## USbTe (P4/nmm, No. 129), bismuth atom occupying a tellurium lattice site, 1 in 8
PET-OMat-S (machine-learned potential) results
energy of substitution: 1.38 eV

## Cd3O2S (Cc, No. 9), (010) surface, 11.3 Å film
HSE06 results
calculated minimum direct energy gap: 1.697 eV

## Mg2C (Fm-3m, No. 225), (111) surface, 12.5 Å film
WC results
calculated minimum direct energy gap: 0.782 eV

## Bi2SnO5 (Cmc21)
HSE06 results
average volume per atom: 16.3 Å3/atom

## PdTe4 (P-1, No. 2), neutral interstitial hydrogen atom, 30-atom cell, Pd-rich
HSE06+D3(BJ) results
remark: doubtful: it includes the strain energy of another functional's geometry
E_f: 0.10 eV

## Ta3WMn2 (P4/mmm)
HSE06 results
density of electronic states g(E) within roughly 0.2 eV on either side of the Fermi level: 0.413 states/eV per atom

## Th3N4 (R-3m, No. 166), yttrium atom occupying a thorium lattice site (4-fold site), 1 in 21
r2SCAN+SOC results
remark: doubtful: it includes the strain energy of another functional's geometry
energy of substitution: 1.37 eV

## W2Nb3Ta3C4 (P3m1, No. 156), neutral carbon monovacancy (next to 6 Ta), 48-atom cell
r²SCAN results
density of electronic states g(E) within roughly 0.4 eV on either side of the Fermi level: 0.395 states/eV per atom

## PtSnS2Se2 (C2/m, No. 12), ultrathin sheet, 1 layer
HSE06+D3 results
calculated band gap: 1.73 eV

## InCuSrSe3 (P21/m, No. 11)
HISS+SOC results
calculated minimum direct energy gap: 1.496 eV

## AlGaCu4TiSc (P4/mmm, No. 123)
HSE06 results
density of electronic states g(E) within roughly 0.4 eV on either side of the Fermi level: 0.227 states/eV per atom

## RbICl (P-1, No. 2), sodium atom occupying a rubidium lattice site, 1 in 10
PBEsol results
lattice constant a: 4.517 Å
unit-cell parameter b: 4.542 Å
length of lattice vector c: 11.58 Å
doped-site bond distance d_avg, averaged over the 5 nearest neighbours: 2.889 Å
volume change per atom: -2.685 %

## RuYSi (P4/nmm, No. 129)
OFR2 results
remark: doubtful: it includes the strain energy of another functional's geometry
ΔH_f: -0.83 eV per atom

## NiCoGe4 (Fmmm, No. 69), silicon atom occupying a germanium lattice site, 1 in 16
HSE06 results
energy of substitution: -0.24 eV

## Ti2WTa3C6 (P-1, No. 2)
PBEsol results
density of electronic states g(E) within roughly 0.4 eV on either side of the Fermi level: 0.333 states/eV per atom

## Au8Ca3Si3 (P-1, No. 2), neutral antisite silicon on the gold sublattice (site 4 of 4), 28-atom cell, from the pure elements
r²SCAN results
remark: doubtful: it includes the strain energy of another functional's geometry
E_f: 0.98 eV

## SnPt2MgSr (I-4m2, No. 119), (100) surface, 4.3 Å film
r²SCAN results
WF: 3.11 eV

## Hf3S2Se2Te2 (C2, No. 5), ultrathin sheet, 1 layer
HSE06+D3 results
calculated band gap: 1.03 eV

## Al5Ga3As8 (Pmm2, No. 25), neutral antisite gallium on the aluminum sublattice (site 2 of 4), 64-atom cell, from the pure elements
vdW-DF2 results
remark: doubtful: it includes the strain energy of another functional's geometry
E_f: 0.76 eV

## GaNiTlF6 (P312, No. 149), (11-20) surface, 7.8 Å film
HISS results
calculated band gap: 6.38 eV

## GaIn4N5 (I-4, No. 82), carbon atom occupying a nitrogen lattice site (next to 4 In), 1 in 15
r2SCAN+D4 results
energy of substitution: 3.39 eV

## Nb3NaO8 (Ibam, No. 72), tungsten atom occupying a niobium lattice site (8-fold site), 1 in 6
PBEsol results
remark: doubtful: the moment doesn't fit the electron count, so bands are partly filled on this k-mesh
calculated largest eigenvalue gap in the neighborhood of the Fermi level: 2.151 eV
calculated HOMO-LUMO gap: 0.000 eV

## Lu4Se3S (Pm-3m, No. 221)
PBEsol results
calculated band gap: 0.00 eV

## PbTi4SiN2 (P2/m, No. 10)
r²SCAN results
average volume per atom: 13.9 Å3/atom

## WLa2O6 (P21/c, No. 14)
CAM-B3LYP results
calculated largest eigenvalue gap in the neighborhood of the Fermi level: 7.934 eV
calculated HOMO-LUMO gap: 7.934 eV

## Sn2ZrSe6 (P-3m1, No. 164), antimony atom occupying a selenium lattice site (site 3 of 3), 1 in 24
B1WC results
remark: doubtful
total magnetization of the cell: 1 μ_B
max. atomic spin moment m_s: 0.325 μ_B

## IrMnCrSi (F-43m, No. 216), arsenic atom occupying a silicon lattice site, 1 in 8
PBEsol results
remark: doubtful
energy of substitution: 1.55 eV

## RbPS3 (Immm, No. 71), (110) surface, 10.7 Å film
r2SCAN+D3(BJ) results
calculated band gap: 2.23 eV

## GaS (R-3m), Ni substituting for S, 1 in 14
r2SCAN+rVV10 results
lattice constant a: 3.571 Å
length of lattice vector c: 22.55 Å
doped-site bond distance d_avg, averaged over the 3 nearest neighbours: 2.347 Å
volume change per atom: -3.960 %

## Sc2YN3 (Cmcm, No. 63), arsenic atom occupying a nitrogen lattice site (next to 2 Sc and 3 Y), 1 in 18
MACE-MPA-0 (machine-learned potential) results
energy of substitution: 3.28 eV

## CuAgS (Cmcm, No. 63), neutral silver monovacancy, 24-atom cell
r²SCAN results
max. displacement of host atoms: 0.190 Å

## AlPd2Zr2Sb (I-42d, No. 122), (110) surface, 4.4 Å film
SevenNet-l3i5 (machine-learned potential) results
surface energy γ: 1.31 J/m²